First-principles data

crystal, case, functional, remark, "core-level C 1s binding-energy shift (relative to C bonded to 2 H and 2 C in gaseous BuNH2, 1.52 and 1.52 Å from its heavy neighbours) [eV]"
α-cristobalite SiO₂ (101) with silanol number α_OH = 4.9 nm⁻² (single silanols), "C atom (in a molecule with no bond to the surface; bonded to 2 H and 2 C; one of 2 alike) of intact adsorbed BuNH2, areal coverage of 0.61 per square nanometer", PBEsol ΔSCF on r²SCAN+rVV10 geometries, not checked against measurements, -0.40